First-principles data

HSE06 predicts that N on O's site near the interface of amorphous Al2O3 on amorphous In3GaZn2O8 (0.1 Å into the amorphous In3GaZn2O8 from interface 1, at a site bonded to 1 Al + 1 Ga + 1 In) (remark: one site in one model; one charge is only metastable; the glass itself may hold the carrier; includes a wider rearrangement of the stack; not converged with the cell's size; its depth differs with its charge; this method missed its lab check; includes rebonding) has an E − EV of amorphous In3GaZn2O8 for the vertical +1 → +2 transition of 0.15 eV, an E(q = +2, geometry of q = +1) − E(q = +2, relaxed geometry) of 2.36 eV and a mass-weighted atomic displacement on charge capture or emission, ΔQ (+2/+1) of 27.8 amu^½ Å.